Calculated properties

[hybrid DFT (HSE06)] bixbyite In2O3 (Ia-3), Rh on In's site, charge +2, spin 1, on the In site with 6 O at a mean 2.18 Å, about Ci symmetry, nucleus: O with 1 Rh at 2.02 Å and 3 In at 2.22 to 2.28 Å, 2.02 Å from the atom with the most spin, mean of 2 alike: smallest-magnitude principal value of the ¹⁷O hyperfine tensor = 0.88 MHz, ¹⁷O HFC principal value Aii (second largest in magnitude) = 3.25 MHz, ¹⁷O principal hyperfine coupling constant (largest in magnitude) = -4.81 MHz, core-polarization contribution to the ¹⁷O isotropic hyperfine coupling constant = 0.08 MHz
[r²SCAN ΔSCF on r²SCAN+rVV10 geometries] amine-functionalized monoclinic HfO2(001) bearing 3.8 bridging NH2 and 3.8 bridging OH groups per square nanometer, surface Hf atom (bonded to 5 O and N, and to O of the adsorbate; 1.2 Å below the adsorbate-free surface's top heavy atom) beside intact adsorbed MeOH, coverage 0.95 per nm² (remark: its lab check passed, but had no case like this; the surface is metastable, as it has a lower form; its calibration, in a metal, may not carry over; less sure for a transition metal in a compound): BE(Hf 4f7/2) relative to E_vac of the surface prior to adsorption (single-line experimental calibration) = 20.66 eV